[r2SCAN] Zr₃Hf₆CsN₁₂ (No. 12): mass density = 7.72 g/cc, decomposition energy ΔEd (compound minus competing phases) = 48 meV atom⁻¹, cohesive energy = 6.88 eV atom⁻¹, density of states at the Fermi level = 0.21 per eV per atom
[r2SCAN] ThSc₈Ca₃O₁₆ (No. 4), neutral O vacancy: M_tot(with vacancy) − M_tot(pristine) = 1.03 μ_B
[HSE06, of the electrons alone, at long wavelengths] Y2MgZrO6 (P21/c): birefringence = 0.052, index of refraction (n) = 1.966
[band alignment in G0W0 (on r2SCAN's bands)] Tl₃ScAs₄O₁₆ (No. 12), (11-4)-oriented surface: IP (G0W0) = 9.13 eV, electron affinity χ of the lowest-energy surface from G_0W_0 = 5.93 eV
[r2SCAN] ZrSiSe (zirconium silicon selenide) (No. 129): Wulff-averaged surface energy = 0.38 J m-2, largest {hkl} Wulff area fraction = 81 %, ECS flatness = 8.76, elongation ratio of the Wulff shape = 1, degree of sphericity of the equilibrium crystal habit = 0.48
[r2SCAN] Ti₂CSe₂ (No. 164): net magnetic moment μ = 0.00 Bohr magnetons per atom
[r2SCAN] Sc₁₆GdBa₁₄KO₄₀ (No. 6), (201)-oriented surface: specific surface energy = 0.83 J m-2
[r2SCAN+rVV10] V₃F₁₄ (No. 14): shear modulus = 7 GPa, Young's modulus E = 17 GPa